bare Ir(111) surface, surface Ir atom (bonded to 9 Ir, and to C of the adsorbate; 0.2 Å above the adsorbate-free surface's top heavy atom; one of 2 alike) beside reacted W(CO)6 (split into C4O4W (on Ir) and 2 × CO (on Ir)), 0.98 nm⁻² coverage; r2SCAN on r2SCAN+rVV10 geometries (remark: other products may be lower); ground-state q_Bader(Ir) 0.10 e; Bader atomic charge q(Ir) in the core-hole final state, hole charge counted -0.06 e
Ir/GaS monolayer with one upper-face S monovacancy (one Ir atom, no substrate), at the site where it settles coming from above; r2SCAN+rVV10; Ir Bader charge -0.60 e; local magnetic moment on the Ir atom from Hirshfeld partitioning 0.79 μ_B; M_tot 1 μ_B; shortest Ir-Ga distance 2.38 Å
single interstitial Ir atom in a-Ru50Ta50, initially placed in the largest voids and relaxed, averaged over sites; r²SCAN (remark: a learned potential made the glass); QB(Ir) at the TS of the lowest-Ea hop -1.35 e; volume enclosed by the zero-flux surfaces around Ir at the lowest-barrier hop's saddle point 20.0 Å^3; magnetic moment of Ir at the saddle point of the jump with the lowest migration barrier 0.0 μ_B; nearest-neighbor distance of Ir at the saddle point of the lowest-barrier hop 2.48 Å
an extra Ir atom in hydrogenated amorphous silicon nitride (SiN:H) with 20% H, charge +2, mean over cells' lowest sites; r²SCAN (remark: the glass is a bond-switching model; charge or spin leaves the guest in some cells); Ir Bader charge -0.07 e; M_tot 1 μ_B
an extra Ir atom in hydrogenated amorphous silicon carbonitride (SiCN:H) with 39% H, charge 0, mean over cells' lowest sites; r²SCAN (remark: the glass is a bond-switching model); Ir Bader charge -0.71 e; M_tot 1 μ_B
single interstitial Ir atom in a-Ru46W28N26, initially placed in the largest voids and relaxed, averaged over sites; r²SCAN (remark: a learned potential made the glass); Bader charge of Ir at its equilibrium site -0.20 e; V_Bader(Ir) at the energy minimum 16.8 Å^3; local moment on the Ir atom at its resting site 0.0 μ_B; dNN of Ir at its relaxed site 2.10 Å
single interstitial Ir atom in a-SiO2, for q = +1, averaged over cells with only the lowest-energy site of each counted; r²SCAN (remark: a learned potential made the glass); Ir Bader charge 0.47 e; M_tot 0.5 μ_B
Rh (Fm-3m, #225), iridium on a rhodium site at a coherent twin boundary (CTB) on (111); r²SCAN; Q_Bader(Ir), site nearest the fault plane -0.17 e; nearest-neighbor distance of Ir on the site nearest the fault plane 2.685 Å; QTAIM charge of Ir at a site remote from the fault -0.15 e; dNN(Ir) far from the fault 2.684 Å; V_rel (far from the fault) 0.4 Å^3